Tl2PbCl6 in P-3m1 was studied in HSE, where its frequency of the lowest Γ-point optical mode (negative values denote imaginary frequencies) equals -29.68 cm^-1.
Pd4S in P-421c (-1% [110] uniaxial strain) was studied in SevenNet-l3i5 (machine-learned potential), where its frequency of the lowest Γ-point optical mode (negative values denote imaginary frequencies) equals 44.44 cm^-1.
Cr2FeS4 in C2/m was studied in r²SCAN, where its frequency of the lowest Γ-point optical mode (negative values denote imaginary frequencies) equals 101.2 cm^-1.
Al3As2InSb2 in R3m was studied in GGA-PBEsol, where its frequency of the lowest Γ-point optical mode (negative values denote imaginary frequencies) equals 37.49 cm^-1.
Within EAM (force field), CoNi5 in Cmmm (lattice fixed to that of CoCu5) is found to have a frequency of the lowest Γ-point optical mode (negative values denote imaginary frequencies) of 160.4 cm^-1.
Within HSE06+D3(BJ), Br2ILa in Cmc21 is found to have a frequency of the lowest Γ-point optical mode (negative values denote imaginary frequencies) of 51.18 cm^-1.
Within r²SCAN, La2Br4ICl in Amm2 (at 4 GPa) is found to have a frequency of the lowest Γ-point optical mode (negative values denote imaginary frequencies) of 60.42 cm^-1, an average ε_∞ of 4.670 and a direction-averaged n(0) of 2.161.
Ag2S2Sr in I41/amd (uniaxially strained by +2% along [110], zero transverse strain) was studied in PET-OMat-S (machine-learned potential), where its frequency of the lowest Γ-point optical mode (negative values denote imaginary frequencies) equals 25.29 cm^-1.
MgOSc2 in R3m was studied in SevenNet-l3i5 (machine-learned potential), where its frequency of the lowest Γ-point optical mode (negative values denote imaginary frequencies) equals 115.4 cm^-1.
Within HSE, Al2CaO4 in P21/m is found to have a frequency of the lowest Γ-point optical mode (negative values denote imaginary frequencies) of 153.2 cm^-1.
Within PET-OMAD-S+D3(BJ) (machine-learned potential), Mo3S2SeTe3 in Cm is found to have a frequency of the lowest Γ-point optical mode (negative values denote imaginary frequencies) of 86.89 cm^-1.
Within r²SCAN, Li2Sc2Se3Te in C2 is found to have a frequency of the lowest Γ-point optical mode (negative values denote imaginary frequencies) of 60.86 cm^-1, an average ε_∞ of 4.919 and a direction-averaged n(0) of 2.218.